tetragonal Pb$_2$AcNaS$_4$ [I4/mmm], (100) face, 8.9 Å thick layer by HSE06 → calculated bandgap 1.77 eV
tetragonal WSi [P4/nmm] by mBEEF → calculated bandgap 0.00 eV
InGaNAs [R3m], (11-20) surface, 3.7 Å film by GGA-PBEsol → calculated bandgap 1.47 eV
trigonal PtMo$_2$C [P-3m1], (10-10) face, 10.0 Å thick layer by LDA → calculated bandgap 0.00 eV
cubic Mo$_3$V [Fm-3m] by HISS → calculated bandgap 0.00 eV
monoclinic InCuMgTe$_3$ [Cm], (010) face, 6.6 Å thick layer by HSE03 → calculated bandgap 1.42 eV
NbW3S8 [Pm], sheet, 1 layer by HSE06+D3(BJ) → calculated bandgap 0.00 eV
monoclinic SnGe$_2$Te$_6$ [C2/c], (110) face, 8.7 Å thick layer by vdW-DF → calculated bandgap 0.00 eV
rhombohedral GaNiO$_3$ [R-3], (001) face, 8.8 Å thick layer by GGA-PBEsol → calculated bandgap 0.17 eV
V4CrIr5 [P4/mmm] by PBEsol+DMFT → calculated bandgap 0.00 eV
tetragonal CuAgCo$_2$ [I4/mmm], (100) face, 3.6 Å thick layer by HISS → calculated bandgap 0.00 eV
monoclinic HfTlS$_2$F [P2$_1$/m] by HISS+SOC → calculated bandgap 2.58 eV
hexagonal Au$_3$Mn [P6$_3$/mmc], (0001) face, 4.7 Å thick layer by HSE06 (remark: not the ground state) → calculated bandgap 0.00 eV
trigonal Ni$_3$Pt$_2$Co [P3m1], (11-20) face, 3.9 Å thick layer by HSE06 → calculated bandgap 0.00 eV
monoclinic Ba$_6$O$_5$F [C2/m], (010) face, 17.4 Å thick layer by GGA-PBEsol → calculated bandgap 0.00 eV
trigonal Pb$_3$Se$_2$Te [P-3m1] by optB88-vdW → calculated bandgap 0.50 eV